Calculated properties

compound & symmetry & functional & remark & highest zone-center phonon [cm-1] \\
\hline
monoclinic bismuth cadmium sulfide (Bi2CdS4) & C2/m & DFT-r2SCAN & without LO-TO splitting & 295 \\